DFT results

breakdown of CH<sub>2</sub>CCC already adsorbed on ruthenium (10-15) into CH<sub>2</sub>C* and C2* by RPBE//rev-vdW-DF2 → E<sub>a</sub> from the adsorbed reactant 1.21 eV
breakdown of MoO(OH)Br<sub>2</sub> already adsorbed on molybdenum (321) into MoOBr<sub>2</sub>* and OH* by optB88-vdW//rev-vdW-DF2 (remark: the same calculation in rev-vdW-DF2 missed its lab check; further bonds break past the saddle) → E<sub>a</sub> from the adsorbed reactant 0.29 eV